First-principles data

Within r²SCAN, BaBi2O6 (space group C2/c) is found to have a mean distance from the Bi site to its first shell of neighbours of 2.122 Å.
Within r²SCAN, Au3AgIn3Bi2 (space group C2221) (remark: doubtful: the result may have an error that comes from the set-up or the analysis) is found to have a mean distance from the Bi site to its first shell of neighbours of 3.122 Å.
Within rev-vdW-DF2, Bi4Te3S3 (space group Cm) is found to have a mean distance from the Bi site to its first shell of neighbours of 2.920 Å.